compound, system, functional, remark, effective CN of Pb atoms, maximum displacement d_max of Pb from its ideal site [Å], average bond length dav of Ti [Å], minimum bond length around Ti [Å], effective CN of Ti atoms, maximum displacement d_max of Ti from its ideal site [Å]
Pb-alloyed CaTiO3 perovskite with 4 Pb on the Ca sublattice per 8 formula units, "P42mc, one SQS, σij = 0", r2SCAN+rVV10, not checked against measurements; functionals give different forms of the perovskite cell; one mode may be slightly unstable, 7, 0.48, 1.901, 1.772, 4.8, 0.36